Computed values

RuCu3Si3 (P-3m1) by DFT (r2SCAN) -> formation energy per atom -0.09 eV atom⁻¹
In3WO6 (R-3), double counting: following, kelvin: 600 by r2SCAN+DMFT at 600 K -> relative DMFT spectral weight of the magnetic ions at the poorer gap edge (taken as 0 for no gap or a gap set by a wide band) 0.00 %
Ru3AlSn4 (P-4n2), no spin by r2SCAN+rVV10 -> volume per atom 17.9 Å³ per atom
triclinic Cd3InCr8AsSe3S12 (P1, no. 1) by DFT (r2SCAN) -> max. atomic moment 2.85 μB, net magnetization 0.50 T, energy of the lowest non-ferromagnetic order relative to the ferromagnetic state 9 meV per magnetic atom
monoclinic PmScSiO5 (P21/c, no. 14) by DFT (r2SCAN) -> formation energy per atom -3.55 eV atom⁻¹
rhombohedral LaSn3Si3 (R-3, no. 148) by DFT (r2SCAN) -> formation energy per atom -0.29 eV atom⁻¹
orthorhombic Y3NTe3 (Imm2, no. 44) by hybrid DFT (HSE06) -> calculated VBM–CBM gap 1.71 eV
triclinic Gd4MgMnCr2O12 (P-1, no. 2) by r2SCAN+U -> decomposition energy (negative if stable) 29 meV per atom
rhombohedral La2Co2S5 (R-3m, no. 166) by r2SCAN+rVV10 -> volume per atom 24.7 Å³ per atom
MoNi2ZnP3 (P4/nmm) by r2SCAN+rVV10 -> formation energy per atom -0.32 eV atom⁻¹
K2MnV2O7 (P-421m) by r2SCAN+U -> maximum altermagnetic spin splitting 0.00 eV, average AM spin splitting 0.000 eV, stabilization energy of the best altermagnetic state over the best non-altermagnetic state 0.0 meV per magnetic atom
trigonal W2CuSn (P3m1, no. 156) by DFT (r2SCAN) -> formation energy per atom 0.08 eV atom⁻¹
CaSiO2 (P21) by DFT (r2SCAN) -> density ρ 2.80 g/cc, decomposition energy (negative if stable) 78 meV per atom, E_coh 5.94 eV atom⁻¹
Nb6NiAl (Pm-3) by DFT (r2SCAN) -> max. atomic moment 0.48 μB, net magnetization 0.15 T, abs(P(EF)) 13 %
HfMnP (Pnma), (013) surface by DFT (r2SCAN) -> work function Φ 3.85 eV
ilmenite-type MnGeO3, transition: Néel by HSE06 fit to orders -> molecular-field Néel point (HSE06 fit to ordered spin states) 183 K, paramagnetic Curie temperature θp by energy-mapping analysis with HSE06 -209 K, magnon bandwidth from HSE06 energy mapping 19 meV, magnon velocity from HSE06 energy mapping 6.0 km/s; vs experimental value: Curie-Weiss temperature = -245 K (ilmenite, dc susceptibility)